Calculated properties

At the transition-state theory on ωB97M-V//r2SCAN+rVV10 level, the reaction acetone → C3H5O* + H* (as an enolate) on amorphous Al<sub>2</sub>O<sub>3</sub> with 7.2 OH/nm² (1.11 nm² cell, gas at 10 Pa) (remark: r2SCAN+rVV10 missed its lab check on sticking probabilities; a lower path may exist; includes a surface proton's move; one patch of a glass that a learned potential made; other bonds change too; the slab has a lower form; with estimated vibrations) shows a log10 of the surface reaction rate constant relative to the adsorbed state, k in s⁻¹, T = 250 °C of 1.6.
According to transition-state theory on rev-vdW-DF2//r2SCAN+rVV10, the reaction W-[C2H6Si]* + HfCl4 → W-HfCl3* + [C2H6Si]Cl* at a full inhibitor layer of dichlorodimethylsilane (bound by SiMe2Cl2 → SiC2H6* + 2 Cl*; 2.0 per nm²) on bare (110) face of tungsten (1.48 nm² cell, gas at 10 Pa) (remark: not checked against measurements; from a constrained structure, not a true saddle; with estimated vibrations) has a log10 of the surface reaction rate constant relative to the adsorbed state, k in s⁻¹, T = 250 °C of -9.3.